rhombohedral H₄MnAs₃NS₆ (R3), carbon replacing nitrogen, 1 in every 4 substituted
functional: LDA
net spin moment of the cell: 19 μB
largest spin moment on one atom: 4.602 μB